DFT results

Formula & Case & Functional & Remark & Result \\
\hline
β-Si3N4(0001) with 6.0 OH and 6.0 NH per nm² & reaction O-H* + Hf(NO3)4 → O-Hf(NO3)3* + HNO3, 1.50 nm² cell & rev-vdW-DF2//r²SCAN+rVV10 & r2SCAN+rVV10 missed its lab check on barriers; includes a surface proton's move; the slab has a lower form & activation energy E_a referenced to the adsorbed state 1.03 eV \\
otherwise Br-covered Si(001)-2×1 & reaction SiHCl3(g) → SiHCl2* + Cl* (dissociative adsorption) at the two atoms of one dimer (bare Si and bare Si), 2.36 nm² cell & rev-vdW-DF2//r²SCAN+rVV10 & r2SCAN+rVV10 missed its lab check on barriers & E_a (relative to the adsorbed state) 0.31 eV; transition-state energy relative to the separated reactants -0.25 eV; reverse barrier 1.53 eV; maximum uphill energy along the reaction pathway, from any state to any later one 0.31 eV \\
(101) face of α-cristobalite (SiO₂) bearing 4.9 single silanols (≡Si–OH) per square nanometre & reaction O-SiH(NMe2)2* + NH2 → O-SiH(NMe2)(NMeCH2)* + NH3 (hydrogen abstraction by a radical; following O-H* + SiH(NMe2)3 → O-SiH(NMe2)2* + HNMe2; the grafted Si is bonded to one O of the surface), 1.63 nm² cell & HSE06-D3(BJ)//r²SCAN+rVV10 with a CCSD(T) cluster correction & not checked against measurements; depends by tenths of an eV on whether the radical is hydrogen-bonded; depends on whether the radical takes a hydrogen bond & forward barrier from the adsorbed state 0.51 eV; transition-state energy relative to the separated reactants 0.29 eV; ΔE‡_rev (adsorbed products → TS) 1.06 eV; overall activation energy (maximum energy increase from any state to any later state, including desorption) 0.51 eV \\
AlN(10-10) with Al-NH₂ and N-H surface groups, one on each top Al and N atom & reaction N-H* + TiCl4 → N-TiCl3* + HCl (first ligand exchange), 0.93 nm² cell & r²SCAN+rVV10 & this method missed its lab check on barriers; other bonds change too & E_a (relative to the adsorbed state) 0.56 eV; transition-state energy relative to the separated reactants -1.10 eV; ΔE‡_rev (adsorbed products) 1.13 eV; overall activation energy, largest rise from any state to a later one, with desorption included 1.65 eV \\
amorphous HfO₂ with 6.7 OH/nm² & reaction O-H* + HfCpCl3 → O-HfCl3* + CpH (HfCpCl3 = trichloro(cyclopentadienyl)hafnium), 1.19 nm² cell & optB88-vdW//r²SCAN+rVV10 & r2SCAN+rVV10 missed its lab check on barriers; one patch of a glass that a learned potential made & activation energy E_a referenced to the adsorbed state 1.03 eV; transition-state energy relative to the separated reactants -1.17 eV \\
bare Mo(110) surface & reaction MoOCl4 → MoOCl4* (between the inhibitors) at a full inhibitor layer of butanethiol (bound by BuSH → C4H9S* + ½ H2; 5.9 per nm²), 1.54 nm² cell & optB88-vdW//r²SCAN+rVV10 & not checked against measurements; the adsorbed precursor is ionized, so this holds only at about one per cell; the inhibitors move aside, over an unknown barrier; the top may be a constrained point on the way into the layer & activation energy E_a referenced to the adsorbed state 2.37 eV \\
H/Ge(100)-(2×1) at one H per dimer atom & reaction Ge-H* + SiMe3(NMe2) → Ge-SiMe3* + HNMe2 (SiMe3(NMe2) = (dimethylamino)trimethylsilane), 1.28 nm² cell & ωB97M-V//r²SCAN+rVV10 & r2SCAN+rVV10 missed its lab check on barriers & activation energy E_a referenced to the adsorbed state 0.94 eV; transition-state energy relative to the separated reactants 0.42 eV \\
Si(001)-2×1 surface with a single subsurface C atom beneath the reactive site, otherwise clean & reaction BH2* → BH* + H* (decomposition of an adsorbed fragment; the group's H moves to a surface Si atom that is three or more bonds from its site, and its B atom bonds to a surface Si atom that is two bonds from its site) at the two atoms of one dimer (Si-BH2 and Si-H), 2.36 nm² cell & RPBE//r²SCAN+rVV10 & r2SCAN+rVV10 missed its lab check on barriers; the surface rearranged as it relaxed & forward reaction barrier, E_a,fwd 0.87 eV; reverse barrier 1.03 eV \\
Co(0001) with a terrace Cl density of 7.1 per nm² & etch step *CoCl + *Cl → CoCl2(g) (the Co is an adatom, and takes Cl from the terrace), 0.84 nm² cell & r²SCAN+rVV10 & not checked against measurements & ΔE‡ 0.05 eV \\
bare Rh(111) surface & reaction Ru(dmbd)(CO)3 → Ru(dmbd)(CO)2* + CO* (dissociative adsorption; dmbd = 2,3-dimethylbutadiene), 0.99 nm² cell & r²SCAN+rVV10 & this method missed its lab check on barriers; no saddle was found; r2SCAN+rVV10's magnetism here may be an artefact; the barrier from the intact adsorbed state is unknown & activation energy from the start of the reaction path 0.00 eV \\
H-terminated Si(001)-(2×1) with one Sb atom in the nearest equivalent surface site not bonded to the reaction site & reaction H* + H* → H2(g) (recombinative desorption) at neighbouring atoms of two dimers in one row (Si-H and Si-H), no H on Sb, 2.36 nm² cell & r²SCAN+rVV10 & this method missed its lab check on barriers & forward reaction barrier, E_a,fwd 2.34 eV; ΔE‡_rev (adsorbed products) 0.06 eV; overall activation energy, largest rise from any state to a later one, with desorption included 2.34 eV \\
amorphous Si2N2O with 1.7 NH2, 3.4 OH and 3.4 NH per nm² & reaction N-H* + B2H6 → N-B2H5* + H2, 1.18 nm² cell & HSE06-D3(BJ)//r²SCAN+rVV10 & r2SCAN+rVV10 missed its lab check on barriers; a lower path may exist; its edge-sharing tetrahedra may be unusually reactive; one patch of a glass that a learned potential made; other bonds change too; the slab has a lower form & activation energy E_a referenced to the adsorbed state 1.40 eV; transition-state energy relative to the separated reactants 0.99 eV; largest barrier from a minimum on the path itself 1.51 eV \\
clean (100)-oriented TiN surface & reaction [C5H4N]* + MoCl5 → Cl* + [C5H4N]MoCl4* at a full inhibitor layer of pyridine (bound by pyridine → C5H4N* + ½ H2; 4.5 per nm²), 1.78 nm² cell & rev-vdW-DF2//r²SCAN+rVV10 & not checked against measurements; a structure isn't fully relaxed; from a constrained structure, not a true saddle; its electronic state is in doubt; the adsorbed precursor is ionized, so this holds only at about one per cell & activation energy E_a referenced to the adsorbed state 3.89 eV \\
bare Ru(0001) & reaction Si(nBu)(OH)3 → Si(nBu)(OH)2* + OH* (Si(nBu)(OH)3 = butyltrihydroxysilane), 1.01 nm² cell & rev-vdW-DF2//r²SCAN+rVV10 & r2SCAN+rVV10 missed its lab check on barriers & activation energy E_a referenced to the adsorbed state 0.25 eV; transition-state energy relative to the separated reactants -1.08 eV \\
hydroxylated α-Al2O3(0001), with 15.3 bridging OH per nm² & reaction O-H* + SiH4 → O-SiH3* + H2 (first ligand exchange), 1.37 nm² cell & r²SCAN+rVV10 & this method missed its lab check on barriers & E_a (relative to the adsorbed state) 1.55 eV; transition-state energy relative to the separated reactants 1.25 eV; ΔE‡_rev (adsorbed products) 0.62 eV; overall activation energy, largest rise from any state to a later one, with desorption included 1.55 eV \\
Au(111) with a terrace Cl density of 5.2 per nm² & etch step *AuCl2 + *Cl → AuCl3(g) (the Au is an adatom, and takes Cl from the terrace), 1.16 nm² cell & r²SCAN+rVV10 & not checked against measurements; the saddle may be that of another motion & ΔE‡ 0.91 eV; barrier for the reverse step, starting from the adsorbed products 0.18 eV; overall energy barrier, desorption included (largest energy rise from any state to any later state) 3.59 eV \\